Calculated properties

[r2SCAN+rVV10] strontium amide (space group P21/c): formation enthalpy = -0.67 eV per atom; vs experiment: Sr(NH2)2 (I41/amd): formation enthalpy = -83.2 kcal/mol, or -0.515 eV/atom (298 K)
[r²SCAN] Li2PdSi (space group R-3m): formation enthalpy = -0.51 eV per atom